DFT results

Crystal & Theory & Remark & Result \\
\hline
GeO2–Ta2O5–HfO2 glass (61.2 mol% GeO2, 17.6 mol% Ta2O5, 21.2 mol% HfO2) & r2SCAN+rVV10 & a learned potential made the glass & ρ 5.830 g/cm^3; E-modulus 75.4 GPa; average coordination number of the cations 5.01; mean bond distance 1.901 Å; energy of formation -2.47 eV/atom \\
La2O3–SiO2 glass (36.1 mol% La2O3, 63.9 mol% SiO2) & r2SCAN+rVV10 & a learned potential made the glass & ρ 4.775 g/cm^3; E-modulus 74.7 GPa; average coordination number of the cations 5.71; mean bond distance 2.224 Å; energy of formation -3.45 eV/atom \\
In2O3-ZnO-SnO2 glass (molar ratio 29.9:45.5:24.7) & r2SCAN+rVV10 & a learned potential made the glass & ρ 6.464 g/cm^3; E-modulus 107 GPa; average coordination number of the cations 5.25; mean bond distance 2.093 Å; energy of formation -1.71 eV/atom \\
glassy Ni38Fe37Si10P15 (at.%) & DFT (r2SCAN) & a learned potential made the glass & ρ 7.332 g/cm^3; mean number of nearest neighbours 12.0; mean bond distance 2.511 Å; energy of formation -0.228 eV/atom \\
HfO2–La2O3 glass (89.5 mol% HfO2, 10.5 mol% La2O3) & r2SCAN+rVV10 & a learned potential made the glass & ρ 8.734 g/cm^3; E-modulus 133 GPa; average coordination number of the cations 6.47; mean bond distance 2.186 Å; energy of formation -3.76 eV/atom \\
amorphous Sn50In36Ga14 oxide & r2SCAN+rVV10 & a learned potential made the glass & ρ 6.610 g/cm^3; E-modulus 124 GPa; average coordination number of the cations 5.69; mean bond distance 2.084 Å; energy of formation -1.80 eV/atom \\
amorphous In64Ge30Sn6 oxide & r2SCAN+rVV10 & a learned potential made the glass & ρ 6.164 g/cm^3; E-modulus 102 GPa; average coordination number of the cations 5.37; mean bond distance 2.064 Å; energy of formation -1.77 eV/atom \\
amorphous Fe78Co12P10 & DFT (r2SCAN) & a learned potential made the glass & ρ 7.494 g/cm^3; mean number of nearest neighbours 12.6; mean bond distance 2.569 Å; energy of formation -0.00810 eV/atom \\
Ge13Te53Se34 glass (at.%) & r2SCAN+rVV10 & a learned potential made the glass & ρ 5.086 g/cm^3; E-modulus 17.3 GPa; mean number of nearest neighbours 2.34; mean bond distance 2.595 Å; energy of formation -0.000457 eV/atom \\
amorphous Al54La46 oxynitride with 10% N & r2SCAN+rVV10 & a learned potential made the glass & ρ 4.832 g/cm^3; E-modulus 94.8 GPa; average coordination number of the cations 5.32; mean bond distance 2.210 Å; energy of formation -3.25 eV/atom \\
Sb23Te16.2S60.8 glass (at.%) & a learned potential & - & ρ 4.038 g/cm^3; total atomic number density 35.69 atoms/nm³ \\
Al0.44Hf0.24Si0.21Y0.11O1.05N0.45 glass & r2SCAN+rVV10 & a learned potential made the glass & ρ 5.215 g/cm^3; E-modulus 148 GPa; average coordination number of the cations 4.92; mean bond distance 1.970 Å; energy of formation -2.73 eV/atom \\
glassy W38Al29Ni21Mo12 (at.%) & DFT (r2SCAN) & a learned potential made the glass & ρ 11.61 g/cm^3; mean number of nearest neighbours 12.5; mean bond distance 2.742 Å; energy of formation 0.0482 eV/atom \\
amorphous Ge34Sb20Se46 & r2SCAN+rVV10 & a learned potential made the glass & ρ 5.011 g/cm^3; E-modulus 28.5 GPa; mean number of nearest neighbours 2.94; mean bond distance 2.543 Å; energy of formation -0.103 eV/atom \\
glassy Ta71Ni24Al5 (at.%) & DFT (r2SCAN) & a learned potential made the glass & ρ 14.59 g/cm^3; mean number of nearest neighbours 12.5; mean bond distance 2.866 Å; energy of formation -0.00386 eV/atom \\
SiO2–P2O5 glass (91.9 mol% SiO2, 8.1 mol% P2O5) & r2SCAN+rVV10 & a learned potential made the glass & ρ 2.269 g/cm^3; E-modulus 64.6 GPa; average coordination number of the cations 4.04; mean bond distance 1.610 Å; energy of formation -2.84 eV/atom \\
amorphous Si45Hf30Al25 oxynitride with 28% N & r2SCAN+rVV10 & a learned potential made the glass & ρ 5.057 g/cm^3; E-modulus 132 GPa; average coordination number of the cations 4.69; mean bond distance 1.886 Å; energy of formation -2.65 eV/atom \\
In2O3–Al2O3–SnO2 glass (32.8 mol% In2O3, 31.1 mol% Al2O3, 36.1 mol% SnO2) & r2SCAN+rVV10 & a learned potential made the glass & ρ 5.592 g/cm^3; E-modulus 119 GPa; average coordination number of the cations 5.29; mean bond distance 2.022 Å; energy of formation -2.29 eV/atom \\
SnO2-GeO2 glass (molar ratio 76:24) & r2SCAN+rVV10 & a learned potential made the glass & ρ 5.975 g/cm^3; E-modulus 103 GPa; average coordination number of the cations 5.56; mean bond distance 2.018 Å; energy of formation -1.70 eV/atom \\
Si0.83Mg0.17O0.73N0.73 glass & r2SCAN+rVV10 & a learned potential made the glass & ρ 2.708 g/cm^3; E-modulus 140 GPa; average coordination number of the cations 4.07; mean bond distance 1.767 Å; energy of formation -1.93 eV/atom \\
ZrO2–WO3 glass (84 mol% ZrO2, 16 mol% WO3) & r2SCAN+rVV10 & a learned potential made the glass & ρ 5.706 g/cm^3; E-modulus 118 GPa; average coordination number of the cations 6.31; mean bond distance 2.090 Å; energy of formation -3.38 eV/atom \\
SiO2–TiO2–MgO glass (79 mol% SiO2, 16 mol% TiO2, 5 mol% MgO) & r2SCAN+rVV10 & a learned potential made the glass & ρ 2.338 g/cm^3; E-modulus 62.2 GPa; average coordination number of the cations 4.06; mean bond distance 1.675 Å; energy of formation -3.01 eV/atom \\
glassy Zr60Ta26Al14 (at.%) & DFT (r2SCAN) & a learned potential made the glass & ρ 8.337 g/cm^3; mean number of nearest neighbours 12.3; mean bond distance 3.097 Å; energy of formation 0.0221 eV/atom \\
glassy Fe68B14P18 (at.%) & DFT (r2SCAN) & a learned potential made the glass & ρ 6.873 g/cm^3; mean number of nearest neighbours 11.8; mean bond distance 2.472 Å; energy of formation -0.111 eV/atom \\